Computed values

transition-state theory on r2SCAN+rVV10 gives tricarbonyl(trimethylenemethane)ruthenium adsorbed on a full inhibitor layer of (dimethylamino)trimethylsilane (bound by SiMe3(NMe2) → SiC5H14N* + ½ H2; 1.8 per nm²), less one molecule per cell, on bare Pt(111) (1.67 nm² cell, gas at 10 Pa) (remark: not checked against measurements; with estimated vibrations) a log10 θeq of the intact molecule at 250 °C, neglecting reactions of 0.0.

DFT-r2SCAN predicts that an In atom (neighbours O at 2.10, 2.16, 2.16 and 2.24 Å; nearest metal Zn at 3.01 Å; 2.1 Å from the defect) with the most spin in its sphere at an O vacancy (charge +1; the missing O was bonded to 3 In and 1 Zn; nearest metals Zn at 1.7 Å, In at 2.1 Å, In at 2.4 Å, In at 2.7 Å and In at 3.4 Å) in amorphous 3:1:2 indium-gallium-zinc oxide (remark: a learned potential made the glass; it may ionize in a larger cell; this form is never the stable one in HSE06) has a l = 0 component of the spin population in the atom's PAW augmentation sphere of 0.101 electrons, a l = 1 projected spin population in the atom's PAW augmentation sphere of 0.062 electrons and a d-orbital spin population in the atom's PAW sphere of 0.005 electrons.

DFT-PBEsol predicts that Pca2₁ HfO2 with 3.12% Mg on cation sites, compensated by vacancies on 1.56% of O sites ((111) film at +1% biaxial strain, one quasi-random Hf31MgO63 cell, uniform polarization reversal through the tetragonal structure) (remark: not checked against measurements; the tetragonal structure is distorted) has a polarization switching barrier of 58.6 meV per formula unit, an energy of the switched state referenced to the as-built state, dopants staying on the same sites of 7.3 meV per formula unit and a switched charge density along c divided by two (Ps) of 48.3 μC/cm2.

DD-PBE0 on HSE06 geometries gives a N–As defect pair (NO–AsSi) in α-quartz silica (charge -1, spin 1/2, about C1 symmetry, nucleus: Si with 4 O at 1.60 to 1.63 Å, 3.08 Å from the atom with the most spin) (remark: this charge is never the stable one) an atomic spin population (Voronoi partitioning) of 0.000 electrons.

ωB97M-V/SMD//B3LYP-D4 predicts that the aqueous reaction Hf(OH)3-NHHf(OH)3 + F⁻ (Hf–N cleavage, cluster model of an oxidized Hf nitride surface) (3 further explicit waters, etchant at 1 mol/L, a path on which the metal first binds the new group) (remark: this method missed its lab check; includes the metal's uptake of water; the metal may hold too few waters; forms with a further bridge, which can be much lower, were left out) has an electronic energy change on forming the reactant complex from the isolated reactants of -238.6 kJ/mol, an electronic energy of TS1 (Hf–F bond formation and H transfer) relative to the separated reactants of -205.6 kJ/mol, an electronic energy of the uncleaved intermediate with a new non-water group attached to the metal, relative to the sum of the isolated reactant energies of -285.5 kJ/mol, a ΔE(TS2, Hf–N cleavage) relative to separated reactants of -204.8 kJ/mol and a product complex (PC) electronic energy relative to infinitely separated reactants of -312.7 kJ/mol.

r2SCAN+rVV10//rev-vdW-DF2 gives N2H4* → 2 NH2* on NH-precovered Ru(0001) (9.8 NH/nm²) (1.02 nm² cell) (remark: the same calculation in rev-vdW-DF2 missed its lab check on clean surfaces' barriers; the barrier may be too high, as the path starts above the reactants' lowest state; the layer rearranges into a higher form than its reference, and a lower one may exist; any barrier to entering the layer is left out) a transition-state energy relative to the gas-phase reactant of -0.36 eV.

PBEsol ΔSCF on r2SCAN+rVV10 geometries predicts that a surface Si atom (bonded to 3 Co and 3 Si, and to N of the adsorbate; 0.1 Å below the adsorbate-free surface's top heavy atom) beside intact adsorbed NH3 on bare CoSi2(111), ending in a Si-Co-Si trilayer (coverage 0.91 per nm²) (remark: its lab check passed, but had no case like this) has a Si 2p3/2 core-level binding energy (CLBE, Fermi-level reference, aligned to one measured peak) of 99.74 eV and an EB(Si 2p3/2) − EB(substrate Si 2p3/2) of 0.16 eV.

transition-state theory on ωB97M-V//PBE0-D3(BJ) predicts that the gas-phase reaction SiH3Me + NH3 → SiH3(NH2) + CH4 (remark: not checked against measurements; the barrier from the reactants' complex may be much higher) has a lg(k′/s⁻¹) at 200 °C and 100 Pa coreactant partial pressure, pseudo-first-order of -19.8, a lg(k′/s⁻¹) at 300 °C and 100 Pa coreactant partial pressure, pseudo-first-order of -15.8 and a lg(k′/s⁻¹) at 400 °C and 100 Pa coreactant partial pressure, pseudo-first-order of -13.0.

scalar-relativistic CCSD(T) gives an isolated pair of neutral Li and Mg atoms (lowest electronic state found, relative to the separate atoms) (remark: not checked against measurements) an energy relative to the separated atoms at R = 0.05 Å of 7509.3 eV, an energy relative to the separated atoms at R = 0.07 Å of 4827.6 eV, an energy relative to the separated atoms at R = 0.1 Å of 2908.9 eV, an energy relative to the separated atoms at R = 0.125 Å of 2056.7 eV, an energy relative to the separated atoms at R = 0.15 Å of 1516.5 eV and an energy relative to the separated atoms at R = 0.2 Å of 901.1 eV.

r2SCAN on HSE06 geometries predicts that a F–N defect pair (F_i–N_C) in 4H-silicon carbide (4H polytype, charge +1, spin 1/2, on the quasi-cubic site of C, about Cs symmetry, nucleus: Si with 4 C at 1.87 to 1.88 Å, 3.94 Å from the atom with the most spin, mean of 2 alike) (remark: this charge is never the stable one) has an atomic spin population (Voronoi partitioning) of 0.007 electrons.

transition-state theory on rev-vdW-DF2//r2SCAN+rVV10 gives the reaction HfI4 → HfI3* + I* on amorphous Si3N4 with 4.3 NH2 and 4.3 NH per nm² (1.16 nm² cell, gas at 10 Pa) (remark: this method missed its lab check on sticking probabilities; includes a surface proton's move; its edge-sharing tetrahedra may be unusually reactive; one patch of a glass that a learned potential made; the product can fall back, so it assumes a further step that takes 1 s; the saddle may be that of another motion; the slab has a lower form; with estimated vibrations) a base-10 logarithm of the per-site net rate in s⁻¹ at 150 °C, assuming no competing reactions of -7.8, a base-10 logarithm of the per-site net rate in s⁻¹ at 250 °C, assuming no competing reactions of -4.0, a base-10 logarithm of the per-site net rate in s⁻¹ at 350 °C, assuming no competing reactions of -2.0 and a base-10 logarithm of the per-site net rate in s⁻¹ at 450 °C, assuming no competing reactions of -2.9.

PBEsol (partly with r2SCAN force constants) + T-matrix and Boltzmann transport predicts that Al-site Au (AuAl) in wurtzite aluminum nitride (charge -2, no free-carrier scattering, 1e20 defects/cm³) (remark: the same calculation in r2SCAN missed its lab check on dopants that give free carriers; from a small supercell, whose images affect the defect strongly; rough, as an atom is too loosely held to be harmonic) has an average phonon-defect scattering rate at 2 THz due to the mass difference only of 11 ns⁻¹, an average phonon-defect scattering rate at 3 THz due to the mass difference only of 280 ns⁻¹, an average phonon-defect scattering rate at 4 THz due to the mass difference only of 370 ns⁻¹, an average phonon-defect scattering rate at 6 THz due to the mass difference only of 69 ns⁻¹, an average phonon-defect scattering rate at 8 THz due to the mass difference only of 65 ns⁻¹ and an average phonon-defect scattering rate at 12 THz due to the mass difference only of 73 ns⁻¹.

RPBE//rev-vdW-DF2 gives Al(CH3)Br* dissociation to Al(CH3)* + Br* at the (111) surface of molybdenum an intrinsic activation energy of the surface step, from the adsorbed reactant of 0.11 eV.

PBE0-D3(BJ)//ωB97X-D3(BJ) predicts that gaseous Ru(PH3)⁻ (doublet, anion of: (phosphine)ruthenium) (remark: a ground state's spin is unsure) has a ΔE_elec (quartet − doublet) of 0.18 eV.

PBEsol on r2SCAN+rVV10 geometries predicts that (Zn, Nb) co-doped SrTiO3 perovskite (1 Zn and 2 Nb on Ti sites per 8 f.u.) (lowest arrangement found, stress-free, space group P1, pseudocubic axes a ≤ b ≤ c) (remark: not checked against measurements; functionals give different space groups) has a mean Born effective charge Z*aa of O of -3.02 e, a mean oxygen dynamical effective charge along the b axis of -3.02 e and an average c-axis Born charge of oxygen of -3.00 e.

r2SCAN-D4//ωB97X-D3(BJ) predicts that the gas-phase reaction e + BH2(OH) → BH(OH) + H⁺ + 2e (remark: not checked against measurements) has a thermodynamic threshold (T = 0 K) of 17.81 eV.

scalar-relativistic Hartree-Fock gives a neutral Br atom interacting with a neutral Lu atom in vacuum (lowest electronic state found, relative to the separate atoms) (remark: not checked against measurements) an energy relative to the separated atoms at R = 1.4 Å of 40.77 eV, an energy relative to the separated atoms at R = 1.5 Å of 26.92 eV, an energy relative to the separated atoms at R = 1.6 Å of 17.26 eV, an energy relative to the separated atoms at R = 1.8 Å of 5.606 eV, an energy relative to the separated atoms at R = 2 Å of -0.183 eV and an energy relative to the separated atoms at R = 2.2 Å of -2.896 eV.

rev-vdW-DF2 gives loss of the Cl ligand from Al(CH3CH(CH3)O)Cl* to form Al(CH3CH(CH3)O)* and Cl* on Al-terminated gamma-TiAl(110) (remark: this method missed its lab check) an intrinsic activation energy of the surface step, from the adsorbed reactant of 0.85 eV.

RPBE//rev-vdW-DF2 predicts that (CH3)3CNH2 adsorbed on the Al-terminated Al3Ta(110) surface (remark: the same calculation in rev-vdW-DF2 missed its lab check) has a binding energy to the surface (negative if bound) of -0.44 eV and a formation energy referenced to gas-phase CH4, NH3 and H2 of 2.89 eV.

r2SCAN+rVV10//rev-vdW-DF2 predicts that the elementary step SiICH2CHCH2* → CH2CHCH2* + SiI* on CoSi(100) with mixed Co/Si termination (remark: not checked against measurements; the slab's lower magnetic state isn't used) has a reaction energy relative to isolated adsorbed species, without coadsorbate interactions of 0.25 eV.

DFT-HSE06 predicts that oxygen vacancy with 2 incorporated chlorine atoms near the interface of amorphous Al2O3 on amorphous InGaZnO4 (0.2 Å into the amorphous InGaZnO4 from interface 1) (remark: one site in one model; a lower structure may be missing; not checked against measurements) has a ΔE of the passivation reaction with Cl2 molecules as reference, EF = midgap of a-InGaZnO4 (ΔE < 0 exothermic) of 0.59 eV and a reaction energy of defect + 2 HCl → passivated defect + H2 (negative if exothermic), Fermi level at mid-gap of amorphous InGaZnO4 of 2.55 eV.

rev-vdW-DF2 gives the band of the bend of OH bonded to In and Zn (mixed with the bend of OH bonded to two Zn; the lower in wavenumber of 2 such; one mode per cell) on amorphous InGaZnO4 with 6.9 OH per nm² (1.2 nm² cell) (remark: such values missed their lab check in r2SCAN+rVV10; one small patch, and a learned potential made the glass) a harm. freq. of 676 cm⁻¹.

CCSD(T)//ωB97X-D3(BJ) gives the gas-phase dissociation BHI2 → BHI + I (remark: not checked against measurements) a bond dissociation energy (BDE) at 0 K of 3.46 eV.

r2SCAN+rVV10 predicts that HfCl4 adsorbed on a full inhibitor layer of HCOOH (bound by HCOOH → CHO2* + ½ H2; 6.7 per nm²), less one molecule per cell, on bare Cu(111) (1.48 nm² cell) has a shortest distance from the molecule's Cl to the surface's Cu of 2.37 Å, a minimum Hf(molecule)–O(inhibitor) distance of 2.12 Å, a z-position of the precursor Hf relative to the top heavy atom of the undisturbed layer of 1.3 Å and a Q_Bader(adsorbate) of 0.01 e.